{"formula": "W(110)-(2×1)-O (0.5 ML, threefold hollow sites)", "case": "reaction Hf(NMe2)4 → Hf(NMe2)3* + NMe2* (Hf(NMe2)4 = tetrakis(dimethylamido)hafnium) at a full inhibitor layer of aniline (bound by aniline → C6H6N* + ½ H2; 3.5 per nm²), less one molecule per cell,, in-plane cell area 1.70 nm²", "xc": "rev-vdW-DF2//r2SCAN+rVV10", "remark": "not checked against measurements; from a constrained structure, not a true saddle", "ΔE‡ relative to the separated reactants [eV]": 0.28, "activation barrier relative to the adsorbed state [eV]": 1.18}